At the HSE06 level, ordered CdS0.375Se0.625 in C2/m, no. 12 shows a theoretical lowest direct band-gap energy E_dir of 0.593 eV. According to WC, Cu4In3AlO8 in P2/m (at 6 GPa) has a m_e* of 0.48 m_e.